NaNbS₂ (space group P-6m2), (0001)-plane biaxial strain: -2% by r²SCAN -> hole eff. mass (directional harmonic avg.) 0.695 m₀, strain energy 9.808 meV atom⁻¹, average in-plane stress (σxx + σyy)/2 (tensile > 0) -4.500 GPa
Ca₄Bi₂O (space group I4/mmm), [001], [100] shear strain component = +3.6% by r²SCAN -> hole eff. mass (directional harmonic avg.) 0.237 m₀, strain energy 3.054 meV atom⁻¹, shearing stress 1.015 GPa